{"compound": "hexagonal ordered Ba0.5Ca0.5Ag2", "space_group": "No. 191", "method": "r2SCAN", "formation energy [eV per atom]": -0.28}
{"compound": "C7H7BN2O", "space_group": "P21/c", "method": "r2SCAN+rVV10", "formation energy [eV per atom]": -0.23}
{"compound": "triclinic OsPaBa2O8", "space_group": "No. 2", "method": "r2SCAN", "formation energy [eV per atom]": -2.62}
{"compound": "VNi3", "space_group": "Pmmn", "method": "r2SCAN", "formation energy [eV per atom]": -0.22}
{"compound": "ScInO3", "space_group": "P63/mmc", "method": "r2SCAN", "formation energy [eV per atom]": -2.77}
{"compound": "La2NiIrB2N2", "space_group": "P-4m2", "method": "r2SCAN", "formation energy [eV per atom]": -1.18}
{"compound": "monoclinic In3Ta2Ti4N3", "space_group": "No. 15", "method": "r2SCAN", "formation energy [eV per atom]": -1.00}
{"compound": "rhombohedral ZrPm3K3S8", "space_group": "No. 166", "method": "r2SCAN+rVV10", "formation energy [eV per atom]": -2.08}
{"compound": "monoclinic NH4NbO(C2O4)2·4H2O", "space_group": "No. 11", "method": "r2SCAN+rVV10", "formation energy [eV per atom]": -1.23}
{"compound": "orthorhombic SnZn2GeN4", "space_group": "No. 31", "method": "r2SCAN", "formation energy [eV per atom]": -0.20}
{"compound": "hexagonal GaVTaC", "space_group": "No. 187", "method": "r2SCAN", "formation energy [eV per atom]": -0.56}
{"compound": "C2H5ClN6PbS", "space_group": "P21/c", "method": "r2SCAN+rVV10", "formation energy [eV per atom]": -0.13}